orthorhombic Ti2MoNbO8 [#21] / r2SCAN meta-GGA / formation energy -2.88 eV/atom